Formula & Symmetry & Theory & Result & lab value \\
\hline
orthorhombic V$_2$ReAl$_2$Si$_4$ & C222 & DFT (PBEsol) & ρ 6.39 g cm⁻³; density of states at the Fermi level 0.49 per eV per atom & - \\
tetragonal Pt$_5$InGe & P4/mmm & DFT (r2SCAN) & ρ 16.88 g cm⁻³; ΔE vs. competing phases -13 meV/atom; crystal binding energy relative to isolated atoms 5.41 eV/atom; density of states at the Fermi level 0.43 per eV per atom & - \\
trigonal Li$_5$Ba$_3$Zn$_4$ & P3m1 & DFT (r2SCAN) & ρ 3.53 g cm⁻³; ΔE vs. competing phases 42 meV/atom; crystal binding energy relative to isolated atoms 1.76 eV/atom; density of states at the Fermi level 0.61 per eV per atom & - \\
hexagonal V$_2$Be$_3$B & P6$_3$/mmc & DFT (r2SCAN) & ρ 4.35 g cm⁻³; ΔE vs. competing phases 99 meV/atom; crystal binding energy relative to isolated atoms 4.84 eV/atom; density of states at the Fermi level 0.47 per eV per atom & - \\
orthorhombic CsBiF$_4$ & Pnma & rev-vdW-DF2 & ρ 6.63 g cm⁻³; ΔE vs. competing phases 11 meV/atom & - \\
cubic RbCd$_2$ & Fd-3m & DFT (r2SCAN) & ρ 5.35 g cm⁻³; crystal binding energy relative to isolated atoms 0.99 eV/atom; density of states at the Fermi level 0.61 per eV per atom & - \\
trigonal ordered CsGeBr$_{1.5}$Cl$_{1.5}$ & P3m1 & r2SCAN+rVV10 & ρ 3.67 g cm⁻³; ΔE vs. competing phases 42 meV/atom; crystal binding energy relative to isolated atoms 3.18 eV/atom & - \\
tetragonal HfTe$_4$ & P4/nmm & rev-vdW-DF2 & ρ 7.95 g cm⁻³; ΔE vs. competing phases 177 meV/atom; density of states at the Fermi level 0.37 per eV per atom & - \\
hexagonal ThAuAl & P-62m & DFT (r2SCAN) & ρ 11.14 g cm⁻³; ΔE vs. competing phases 49 meV/atom; crystal binding energy relative to isolated atoms 4.98 eV/atom; density of states at the Fermi level 0.47 per eV per atom & - \\
tetragonal Sr$_2$CdCl$_4$F$_2$ & P-4m2 & rev-vdW-DF2 & ρ 3.83 g cm⁻³ & - \\
GaSn2Br5 & P-1 & r2SCAN+rVV10 & ρ 4.82 g cm⁻³; ΔE vs. competing phases 40 meV/atom; crystal binding energy relative to isolated atoms 2.91 eV/atom & - \\
orthorhombic GeS & Cmcm & r2SCAN+rVV10 & ρ 4.33 g cm⁻³; ΔE vs. competing phases 88 meV/atom; crystal binding energy relative to isolated atoms 3.78 eV/atom & GeS (Pnma): cohesive energy = 715 kJ/mol (heats of formation); GeS (amorphous): density = 3.31 g/cm³ (red-brown form, specific gravity) \\
rhombohedral Cs$_2$YAcS$_4$ & R-3m & DFT (r2SCAN) & ρ 4.57 g cm⁻³; ΔE vs. competing phases 36 meV/atom; crystal binding energy relative to isolated atoms 4.73 eV/atom & - \\
tetragonal Ac$_2$CdH$_2$ & I4/mmm & DFT-LDA & ρ 8.47 g cm⁻³; density of states at the Fermi level 0.52 per eV per atom & - \\
tetragonal KBBr$_4$ & I4$_1$/a & r2SCAN+rVV10 & ρ 3.46 g cm⁻³; crystal binding energy relative to isolated atoms 3.20 eV/atom & - \\
rhombohedral TlSmO$_2$ & R-3m & DFT (r2SCAN) & ρ 8.96 g cm⁻³; ΔE vs. competing phases 106 meV/atom & - \\
rhombohedral KSnH$_3$ & R3m & r2SCAN+rVV10 & ρ 2.54 g cm⁻³; ΔE vs. competing phases 99 meV/atom; crystal binding energy relative to isolated atoms 2.35 eV/atom & - \\
rhombohedral SrUO$_4$ & - & r2SCAN+rVV10 & ρ 7.94 g cm⁻³; crystal binding energy relative to isolated atoms 6.72 eV/atom & - \\
IrI3 & C2/m & r2SCAN+rVV10 & ρ 7.26 g cm⁻³; ΔE vs. competing phases -99 meV/atom; crystal binding energy relative to isolated atoms 3.19 eV/atom & density = 7.4 g/cm³ (monoclinic) \\
cubic AuSe$_2$ & Pa-3 & DFT (r2SCAN) & ρ 8.60 g cm⁻³; ΔE vs. competing phases 132 meV/atom; crystal binding energy relative to isolated atoms 2.78 eV/atom; density of states at the Fermi level 0.46 per eV per atom & - \\
orthorhombic ordered TlI$_{0.5}$Br$_{0.5}$ & Amm2 & r2SCAN+rVV10 & ρ 7.16 g cm⁻³; ΔE vs. competing phases 21 meV/atom; crystal binding energy relative to isolated atoms 2.73 eV/atom & - \\
trigonal Sr$_3$CdTa$_2$O$_9$ & P-3m1 & DFT (r2SCAN) & ρ 7.03 g cm⁻³; ΔE vs. competing phases 30 meV/atom; crystal binding energy relative to isolated atoms 6.20 eV/atom & - \\
tetragonal Cs$_2$SrH$_4$ & I4/mmm & r2SCAN+rVV10 & ρ 3.32 g cm⁻³; crystal binding energy relative to isolated atoms 2.28 eV/atom & - \\
cubic LiMgNiIn & F-43m & DFT (r2SCAN) & ρ 5.47 g cm⁻³; ΔE vs. competing phases -4 meV/atom; crystal binding energy relative to isolated atoms 2.85 eV/atom; density of states at the Fermi level 0.39 per eV per atom & - \\
tetragonal CaNiZnSi$_2$ & I4mm & DFT (r2SCAN) & ρ 4.46 g cm⁻³; ΔE vs. competing phases 121 meV/atom; crystal binding energy relative to isolated atoms 3.91 eV/atom; density of states at the Fermi level 0.32 per eV per atom & - \\
triclinic VO$_2$F & P1 & DFT (r2SCAN) & ρ 3.41 g cm⁻³; crystal binding energy relative to isolated atoms 5.45 eV/atom & - \\
CaSbTe2 & P4/mmm & DFT (PBEsol) & ρ 5.59 g cm⁻³; density of states at the Fermi level 0.35 per eV per atom & - \\
tetragonal SrTc$_2$Si$_2$ & I4/mmm & DFT (r2SCAN) & ρ 6.06 g cm⁻³; crystal binding energy relative to isolated atoms 5.16 eV/atom; density of states at the Fermi level 0.511 per eV per atom & - \\
rhombohedral Sc$_2$PS & R-3m & DFT (r2SCAN) & ρ 3.47 g cm⁻³; ΔE vs. competing phases -4 meV/atom; crystal binding energy relative to isolated atoms 5.56 eV/atom; density of states at the Fermi level 0.37 per eV per atom & - \\
tetragonal Li$_2$Ni$_4$AlSi & P4/mmm & DFT (r2SCAN) & ρ 5.87 g cm⁻³; ΔE vs. competing phases 4 meV/atom; crystal binding energy relative to isolated atoms 4.18 eV/atom; density of states at the Fermi level 0.49 per eV per atom & - \\
tetragonal TiTc$_2$Si$_6$ & I4/mmm & DFT (r2SCAN) & ρ 5.79 g cm⁻³; ΔE vs. competing phases 97 meV/atom; crystal binding energy relative to isolated atoms 5.46 eV/atom; density of states at the Fermi level 0.45 per eV per atom & - \\
hexagonal SrGaSi & P6$_3$/mmc & DFT (r2SCAN) & ρ 4.30 g cm⁻³; ΔE vs. competing phases -4 meV/atom; crystal binding energy relative to isolated atoms 3.65 eV/atom; density of states at the Fermi level 0.34 per eV per atom & - \\